Computed values

1. 4H-SiC(0001̄) with hydrogen surface termination, reaction SiH4(g) + H* → SiH3* + H2(g) (exchange with a surface group; the molecule's Si atom gives one of its own H atoms to the leaving group, and takes the surface's) at a surface C atom, 0.98 nm² cell: r²SCAN+rVV10 (remark: not checked against measurements) binding energy of the reactant to the surface (negative if bound) -0.16 eV, energy of reaction ΔEr (reactants and products both separated) -0.20 eV, ΔE_rxn from separated reactants to products still adsorbed on the surface -0.23 eV, desorption energy of the gas-phase product 0.04 eV
2. oxygen interstitial (O_i) in amorphous Ga-Zn oxide with Ga:Zn = 1:1, at a site where it rests at charge 0 as a peroxide ion, with O bonded to Ga at 1.91 Å, Zn at 2.00 Å, and O bonded to Ga at 1.89 Å, Zn at 2.32 Å: DD-PBE0 (remark: a learned potential made the glass; not checked against measurements, and a related check on crystals missed; one site in one model) charge-state transition level (-2/0) under the CBM 1.99 eV, charge-state transition level (-2/0) referenced to the VBM 2.19 eV
3. amorphous InGaZnO4, O atom (bonded to 2 Ga and 2 Zn at 1.86 to 2.15 Å), defect-free, quenched sample 1: HSE06 on r²SCAN geometries (remark: such values missed their lab check; a learned potential made the glass) C_Q(¹⁷O) -3.29 MHz
4. amorphous SiO₂ with an amorphous Al₂O₃ overlayer, Al atom (bonded to 4 O at 1.75 to 1.80 Å; 2.4 Å from the defect's centre; 4.2 Å into the amorphous Al2O3 from the interface) at an O vacancy (charge +2; 4.4 Å into the amorphous Al2O3 from the interface) in a stack: PBEsol ΔSCF on HSE06 geometries (remark: atoms' shifts narrowly missed their lab check; one small model of the interface; includes a wider rearrangement of the stack; the frozen core made Al's shifts 12% off in test molecules) total minus initial-state Al 2p BE shift, both measured from the mean line inside the amorphous Al₂O₃ with the defect absent -0.04 eV
5. Hi⁺ bonded to O at the 180° domain boundary on the (100) plane in polar Pca2₁ ZrO₂, with the tetragonal pattern reversed and the polar layers in register, charge +1, defect at (0.25, 0.25, 0.25) of the non-polar parent's cell, 4-fold O site, one defect per 51 Å² of wall, wall moving with oxygen crossing the cation plane: r²SCAN on r²SCAN+rVV10 geometries (remark: not checked against measurements) pristine-wall migration barrier for the same area of wall 0.071 eV
6. free-standing (1̄01) slab of monoclinic (P21/c) ZrO₂ with 12 cation layers, bare: r²SCAN+rVV10 (remark: not checked against measurements) ⟨M–O⟩ bond length of 2-coordinated surface O atoms 2.00 Å, mean QTAIM charge of surface O with 2 nearest-neighbour cations -1.29 e, ⟨M–O⟩ bond length of 3-coordinated surface O atoms 2.11 Å, mean QTAIM charge of surface O with 3 nearest-neighbour cations -1.31 e
7. ZnEt2 adsorbed on bare rutile TiO2(110), coverage 0.87 per nm², reacted: split into ZnC2H5 (on O) and C2H5 (on Ti), 1 Zn-C bond opened: HSE06-D3//r²SCAN+rVV10 (remark: not checked against measurements; depends on the slab's thickness; other products may be lower) reactive chemisorption energy, gas-phase reference (negative = exothermic) -1.65 eV
8. Ta–N bond scission by HF(aq) in the TaO(OH)₂-NHTaO(OH)₂ cluster model of an oxidized Ta nitride surface, 3 further explicit waters, etchant at 1 mol/L, a path on which the metal first binds the new group: r²SCAN-D4/SMD//B3LYP-D4 (remark: this method missed its lab check; the change with temperature is unreliable; B3LYP-D4 and ωB97M-V disagree, so the saddle may be misplaced; a lower path may exist; the metal has fewer neighbors than in many solids, so may react far more easily than its film; the metal may hold too few waters; ωB97M-V's barriers on metals are below measured ones; forms with a further bridge, which can be much lower, were left out) log10 of the Eyring rate constant per bond (s⁻¹) at 80 °C and 1 M etchant -7.9
9. 180° domain boundary on (101̄0) in wurtzite Ga₀.₈₇₀B₀.₁₃₀N, the zigzag inversion boundary IDB*, one random arrangement of 216 sites: r²SCAN+rVV10 mean Ga bond length inside a domain 1.938 Å, mean B bond length inside a domain 1.642 Å, Ga mean bond length (domain wall) 1.934 Å, B mean bond length (domain wall) 1.623 Å
10. gaseous Mo(EtCp)(CO)(NO)⁺, doublet, cation of: carbonyl(ethylcyclopentadienyl)(nitrosyl)molybdenum: ωB97X-D3(BJ) zero-point energy 4.314 eV
11. gas-phase reaction Mo(NEt2)6 + H2O → Mo(NEt2)5(OH) + HNEt2: ωB97M-V//PBE0-D3(BJ) (remark: not checked against measurements; a species has a lower, rearranged form) reaction enthalpy change, ΔH_rxn (298 K) -65.6 kJ/mol, Gibbs energy change on reaction at 298 K and 1 bar -86 kJ/mol, Gibbs energy change on reaction at 500 K and 1 bar -99 kJ/mol, Gibbs energy change on reaction at 700 K and 1 bar -111 kJ/mol
12. Cl-covered Si(001)-2×1, reaction SiH4(g) + Cl* → SiH3* + HCl(g) (exchange with a surface group; the two bonds swap partners) at a surface Ge atom next to Ge, 2.36 nm² cell: r²SCAN+rVV10 (remark: not checked against measurements; includes a rearrangement after desorption; other bonds change too) overall kinetic barrier for reaction and desorption (largest cumulative climb between any state and a later one) 1.59 eV
13. bond scission of adsorbed SiHCl₂ that gives SiHCl* and Cl* on nickel (111): r²SCAN+rVV10//rev-vdW-DF2 (remark: the same calculation in rev-vdW-DF2 missed its lab check) reaction barrier measured from the adsorbed reactant 0.02 eV
14. self-trapped holes (a peroxide at charge +2) in amorphous In-Ga-Zn oxide (In:Ga:Zn = 1:3:6), on atoms within a few Å of an O site at the top of the valence band, originally bonded to Zn at 1.93 Å, Zn at 2.02 Å, Zn at 2.03 Å, Zn at 2.13 Å, Fermi level at the conduction band minimum, against the perfect film: DD-PBE0 (remark: a learned potential made the glass; not checked against measurements, and a related check on crystals missed; a single hole may be bound too weakly; one site in one model; includes a lasting rearrangement of the glass; a lower form of another sort isn't counted) defect formation energy E^f[X^q] for q = +1 2.55 eV
15. the gas-phase dissociation ReO2Cl → ReOCl + O: CCSD(T)//ωB97X-D3(BJ) (remark: not checked against measurements; some of this molecule's thresholds have a large triples correction) bond dissociation energy at 0 K 6.84 eV
16. antipolar orthorhombic (Pbca) Hf0.5Zr0.5O2 with Ce on 3.12% of the cation sites, stress-free, one quasi-random Zr16Hf15CeO64 cell: GGA-PBEsol (remark: not checked against measurements) relative energy with respect to the ferroelectric Pca2_1 phase -12.3 meV per formula unit